Relaxed structures from a DFT study of the aqueous cleavage of the Si-O bond of Si(OSiH3)(OH)2-OH (a cluster model of SiO2) by H3PO4 with H3O⁺; 3 further explicit waters, its parts already together

They can include metastable forms and fragments. Learned potentials proposed many of the starting structures.

The reactants' complex (18 H, 12 O, 1 P and 2 Si atoms, charge +1, singlet), relaxed in B3LYP-D4 in a continuum of water:
33
pbc="F F F"
O -1.295 2.251 1.534
Si -1.733 0.949 0.668
O -0.967 0.956 -0.817
O -3.33 1.019 0.458
Si -4.766 1.775 0.762
O -1.333 -0.473 1.334
O 2.914 0.69 1.4
P 2.285 -0.244 0.325
O 3.55 -0.954 -0.248
O 1.712 0.638 -0.847
O 1.238 -1.179 0.86
O 0.482 -2.877 -0.956
O -1.118 -1.441 -2.285
O 2.924 -2.866 -1.99
O 1.266 2.362 2.541
H -0.374 2.313 1.886
H -1.117 1.721 -1.397
H -5.804 1.105 -0.052
H -5.095 1.659 2.202
H -4.667 3.204 0.384
H -0.396 -0.775 1.242
H 0.72 -2.277 -0.171
H 3.37 -1.678 -0.921
H 0.721 0.749 -0.865
H 1.211 2.188 3.496
H 1.35 -2.973 -1.456
H -0.168 -2.313 -1.549
H -1.093 -0.559 -1.847
H -0.83 -1.286 -3.198
H 3.02 -2.603 -2.921
H 3.431 -3.691 -1.898
H 2.281 1.339 1.856
H 1.609 3.269 2.47

The products' complex (18 H, 12 O, 1 P and 2 Si atoms, charge +1, singlet), relaxed in B3LYP-D4 in a continuum of water:
33
pbc="F F F"
O 1.158 2.512 -0.465
Si -0.207 1.656 -0.602
O -0.775 1.302 0.884
O -1.267 2.468 -1.489
Si -2.145 2.68 -2.873
O 0.967 0.542 2.688
O -0.091 -2.262 -1.485
P 0.926 -1.086 -1.423
O 1.918 -1.161 -0.319
O 1.677 -1.111 -2.806
O 0.072 0.228 -1.409
O -2.798 -0.314 0.966
O 0.927 -1.953 2.101
O 2.902 0.999 1.035
O -1.346 -2.634 0.74
H 1.897 2.125 0.062
H -1.589 0.698 0.96
H -1.585 3.832 -3.616
H -2.066 1.453 -3.699
H -3.548 2.952 -2.491
H 1.827 0.788 2.199
H -0.624 -2.444 -0.63
H 1.411 -1.818 1.247
H 0.233 0.889 2.08
H -2.381 -1.209 0.939
H 1.125 -1.025 -3.604
H -3.312 -0.289 1.788
H 1.451 -2.577 2.626
H 0.921 -0.48 2.596
H 3.848 1.107 1.219
H 2.793 0.173 0.506
H -0.602 -2.526 1.383
H -1.719 -3.516 0.891

An intermediate (18 H, 12 O, 1 P and 2 Si atoms, charge +1, singlet), relaxed in B3LYP-D4 in a continuum of water:
33
pbc="F F F"
O 1.336 -0.369 -0.027
Si 0.309 0.571 0.915
O -1.034 -0.109 1.651
O 0.527 2.199 0.918
Si 0.156 3.485 -0.045
O 1.257 0.32 2.39
O 0.406 -0.551 -2.423
P -0.979 -0.007 -1.925
O -1.58 0.877 -3.03
O -2.006 -1.164 -1.79
O -0.766 0.723 -0.61
O 0.517 -3.535 1.447
O -1.816 -2.383 0.469
O -0.194 2.66 -4.17
O 1.522 -1.997 3.197
H 2.113 -0.739 0.417
H -0.923 -0.262 2.602
H 0.737 3.317 -1.398
H -1.31 3.672 -0.154
H 0.756 4.68 0.593
H 2.058 0.856 2.488
H 1.022 -0.61 -1.629
H -0.981 1.598 -3.478
H -1.96 -1.709 -0.922
H 1.424 -0.968 2.872
H -0.316 -3.182 1.051
H 1.132 -3.645 0.705
H -1.677 -1.565 1.016
H -2.641 -2.789 0.781
H 0.365 2.287 -4.873
H 0.426 3.072 -3.545
H 1.026 -2.11 4.027
H 1.094 -2.623 2.481

An intermediate (18 H, 12 O, 1 P and 2 Si atoms, charge +1, singlet), relaxed in B3LYP-D4 in a continuum of water:
33
pbc="F F F"
O 0.95 0.172 1.458
Si 0.745 -0.859 0.173
O -0.712 -1.6 -0.045
O 2.071 -1.339 -0.649
Si 2.99 -0.848 -1.934
O 1.242 -2.336 1.469
O -2.162 0.376 -1.045
P -0.848 0.931 -1.748
O -0.954 2.392 -1.957
O -0.665 0.113 -3.096
O 0.348 0.466 -0.899
O -2.758 1.903 1.306
O -0.297 2.436 1.794
O -1.012 -3.734 1.657
O 0.265 3.98 -0.141
H 1.241 -0.227 2.293
H -0.962 -2.397 0.473
H 2.234 -1.004 -3.197
H 3.4 0.565 -1.765
H 4.187 -1.718 -1.958
H 0.519 -2.98 1.699
H -1.964 -0.512 -0.639
H -0.133 3.459 -0.885
H -1.294 0.339 -3.805
H -3.187 1.346 1.974
H 2.005 -2.857 1.167
H -2.712 1.353 0.496
H 0.212 1.573 1.664
H -1.291 2.22 1.646
H -1.596 -3.67 2.431
H -1.062 -4.657 1.361
H 1.215 4.03 -0.333
H -0.017 3.084 1.032

An intermediate (18 H, 12 O, 1 P and 2 Si atoms, charge +1, singlet), relaxed in B3LYP-D4 in a continuum of water:
33
pbc="F F F"
O 1.262 -0.247 0.401
Si -0.049 0.694 0.814
O -1.44 -0.006 1.392
O 0.079 2.318 0.726
Si -0.132 3.522 -0.385
O 0.564 0.796 2.609
O 0.908 -0.986 -2.058
P -0.537 -0.381 -2.07
O -0.766 0.344 -3.402
O -1.607 -1.497 -2.058
O -0.673 0.542 -0.861
O 0.271 -3.329 1.737
O -1.997 -2.422 0.294
O 0.916 2.007 -4.261
O 0.875 -1.497 3.65
H 1.906 -0.497 1.079
H -1.567 0.001 2.353
H 0.798 3.339 -1.524
H -1.529 3.541 -0.878
H 0.174 4.796 0.303
H 1.293 1.41 2.798
H 1.319 -0.855 -1.151
H -0.048 1.027 -3.732
H -1.801 -1.932 -1.143
H 0.746 -0.107 3.084
H -0.52 -3.088 1.207
H 0.99 -3.4 1.09
H -1.974 -1.563 0.785
H -2.864 -2.821 0.469
H 1.711 1.57 -4.611
H 1.237 2.58 -3.544
H 0.672 -2.175 2.949
H 1.783 -1.684 3.938

An intermediate (18 H, 12 O, 1 P and 2 Si atoms, charge +1, singlet), relaxed in B3LYP-D4 in a continuum of water:
33
pbc="F F F"
O 1.904 0.215 1.551
Si 0.844 0.863 0.446
O 1.709 2.596 0.622
O 1.274 0.962 -1.132
Si 1.186 -0.049 -2.437
O -0.559 1.577 0.97
O 0.032 -0.685 0.245
P -0.071 -2.038 0.978
O -0.984 -1.832 2.241
O -0.549 -3.133 0.081
O 1.35 -2.407 1.554
O 3.888 2.863 -0.758
O -2.685 0.054 1.649
O -2.226 -2.538 -1.704
O -3.763 -0.87 -0.67
H 2.618 0.764 1.905
H 1.846 2.977 1.506
H -0.224 -0.34 -2.789
H 1.9 -1.318 -2.164
H 1.84 0.657 -3.563
H -1.995 0.731 1.426
H -0.556 2.535 1.111
H 1.842 -1.576 1.778
H -1.52 -2.804 -0.987
H 3.704 2.729 -1.702
H 4.292 3.744 -0.705
H 2.564 2.732 0.088
H -3.26 0.45 2.322
H -1.723 -1.153 2.106
H -1.752 -2.09 -2.429
H -2.884 -1.828 -1.261
H -3.413 -0.528 0.195
H -4.629 -1.261 -0.472
